{"formula": "scandium palladium arsenide (ScPd7As2)", "sg": "I4/mmm", "xc": "DFT-r2SCAN", "electrons per atom (filled shells, As 4p)": 3.5, "band centre from the Fermi level (filled shells, As 4p) [eV]": -5.01}
{"formula": "intermetallic Ca2AgSn", "sg": "P4/mmm", "xc": "DFT-r2SCAN", "electrons per atom (filled shells, Ag 4d)": 9.9, "band centre from the Fermi level (filled shells, Ag 4d) [eV]": -4.66, "electrons per atom (filled shells, Sn 5s)": 1.7, "band centre from the Fermi level (filled shells, Sn 5s) [eV]": -7.10, "electrons per atom (filled shells, Sn 5p)": 3.9, "band centre from the Fermi level (filled shells, Sn 5p) [eV]": -1.70}